First-principles data

crystal; system; method; density of states within about 0.4 eV of the Fermi level [states/eV per atom]
1T-titanium diselenide; yttrium atom occupying a titanium lattice site, 1/9 substitution; DFT-LDA; 0.302